crystal	space group	case	method	theoretical band gap [eV]
Cs2KAlH6	Fm-3m	-	DD-RSH-CAM	5.03
cubic SrF2	Fm-3m	+1.5% shear strain between [001] and [110]	DFT-HSE06	8.99
ScAlSi2O7	No. 5	fixed LuAlSi2O7 cell	DFT-HSE06	6.25
KNaZnTe2	No. 119	-	DFT-HSE06	1.86